Simulation summary

Task: estimate the transition-state theory on HSE06-D3(BJ)//r2SCAN+rVV10 result for tricarbonyl(cycloheptatriene)molybdenum adsorbed on a full inhibitor layer of bis(dimethylamino)dimethylsilane (bound by SiMe2(NMe2)2 + H* → SiC4H12N* + C2H7N; 2.1 per nm²) on a-SiO2 (4.1 OH/nm²) (A = 1.45 nm², P = 10 Pa) (remark: not checked against measurements; one patch of a glass that a learned potential made; the slab has a lower form; with estimated vibrations).
Answer: log10 of the equilibrium fractional coverage by the intact molecule, ignoring reactions (250 °C) -6.4